Simulation summary

Ta3Mo [#123], (001) in-plane biaxial strain of -2.25% by DFT (LDA) => lowest optical phonon at the zone centre (negative if imaginary) 134.0 cm⁻¹
delta-Ni2Al3 [#164] by DFT (r2SCAN) => lowest optical phonon at the zone centre (negative if imaginary) 208.3 cm⁻¹
calcium oxide, biaxially strained by +3% in the (001) plane, cell otherwise fixed by r2SCAN+D3(BJ)-ATM => lowest optical phonon at the zone centre (negative if imaginary) 221.6 cm⁻¹, mean electronic relative permittivity 3.502 [measured: unstrained CaO (rock salt, Fm-3m): electronic permittivity = 3.4]
Ge2AlTaO6 [Fm-3m] by MACE-MPA-0 (machine-learned potential) => lowest optical phonon at the zone centre (negative if imaginary) -234.4 cm⁻¹
InGaSe2 [P-3m1] by r2SCAN+rVV10 => lowest optical phonon at the zone centre (negative if imaginary) 14.68 cm⁻¹
LaTaO2S2 [#166] by SevenNet-l3i5 (machine-learned potential) => lowest optical phonon at the zone centre (negative if imaginary) -119.0 cm⁻¹
TlGaSTe [Pm] by PET-OMat-S (machine-learned potential) (remark: doubtful: it relaxed to a cell whose proportions differ from the given one's by over 8%) => lowest optical phonon at the zone centre (negative if imaginary) 20.23 cm⁻¹
AlGa3P4 [#215], (001) in-plane biaxial strain of -1.5% by GFN1-xTB (tight binding) => lowest optical phonon at the zone centre (negative if imaginary) 88.97 cm⁻¹
Ga2AlSbAs2 [#156] by DFT (PBEsol) => lowest optical phonon at the zone centre (negative if imaginary) 46.25 cm⁻¹
HfNbC2 [#123], (100) in-plane biaxial strain of -0.8% by DFT (PBE) => lowest optical phonon at the zone centre (negative if imaginary) 188.2 cm⁻¹
Ir2Pd [#139], uniaxial [001] strain of -4.5% by DFT (PBE) => lowest optical phonon at the zone centre (negative if imaginary) 135.7 cm⁻¹
rock-salt vanadium carbide, (001) in-plane biaxial strain of -1.6% by DFT (PBEsol) => lowest optical phonon at the zone centre (negative if imaginary) 545.8 cm⁻¹
RbPbBr2I [#123] by DFT (PBE) => lowest optical phonon at the zone centre (negative if imaginary) -37.45 cm⁻¹
In2GaAlO6 [R3] by DFT (PBEsol) => lowest optical phonon at the zone centre (negative if imaginary) 140.3 cm⁻¹
ScGa3C3 [#187], with the lattice vectors of ScIn3C3 by PET-OMat-S (machine-learned potential) => lowest optical phonon at the zone centre (negative if imaginary) -91.61 cm⁻¹
Mg2ZrHfO6 [#123] by SevenNet-l3i5 (machine-learned potential) => lowest optical phonon at the zone centre (negative if imaginary) -287.7 cm⁻¹
ScAsSe2Te, two-dimensional crystal by DFT (PBEsol) => lowest optical phonon at the zone centre (negative if imaginary) 56.73 cm⁻¹
Hf3CN2 [P-3m1] by MACE-MPA-0 (machine-learned potential) => lowest optical phonon at the zone centre (negative if imaginary) 63.73 cm⁻¹
In5Sb4Bi [#8] by PET-OMat-S (machine-learned potential) => lowest optical phonon at the zone centre (negative if imaginary) 14.14 cm⁻¹
Li2AuAs [Fm-3m] by SevenNet-0 (machine-learned potential) => lowest optical phonon at the zone centre (negative if imaginary) -61.82 cm⁻¹
zinc oxide [#136] by DFT (PBEsol) => lowest optical phonon at the zone centre (negative if imaginary) 37.88 cm⁻¹
wurtzite SiGe, (0001) in-plane biaxial strain of -1.6% by PET-OMat-S (machine-learned potential) => lowest optical phonon at the zone centre (negative if imaginary) 72.37 cm⁻¹
HfZr3S8 [#38] by MACE-MPA-0+D3(BJ) (machine-learned potential) => lowest optical phonon at the zone centre (negative if imaginary) 50.12 cm⁻¹
B20 cobalt monogermanide, at p = 6 GPa by DFT (r2SCAN) => lowest optical phonon at the zone centre (negative if imaginary) 148.0 cm⁻¹